Simulation summary

| Crystal | Space group | Case | Functional | Remark | Result |
|---|---|---|---|---|---|
| YPt2Si2 | P4/nmm, tetragonal | r2SCAN-optimized geometry | HSE06 + Boltzmann transport with a constant mean free path | the same calculation in r2SCAN missed its lab check | ordinary weak-field Hall coefficient at 295 K (negative if electron-like) (field along a) 1.13 ×10⁻¹⁰ m³/C; ordinary weak-field Hall coefficient at 295 K (negative if electron-like) (field along c) 1.26 ×10⁻¹⁰ m³/C; ordinary weak-field Hall coefficient at 295 K (negative if electron-like) (averaged over directions) 1.18 ×10⁻¹⁰ m³/C |
| gas-phase reaction GaCl2(acac) → GaCl2 + acac | - | acac: acetylacetonato | ωB97M-V//PBE0-D3(BJ) | not checked against measurements | bond dissociation enthalpy at 298 K 430.8 kJ/mol; Gibbs energy of reaction at 298 K and 1 bar 367 kJ/mol; Gibbs energy of reaction at 500 K and 1 bar 322 kJ/mol; Gibbs energy of reaction at 700 K and 1 bar 278 kJ/mol |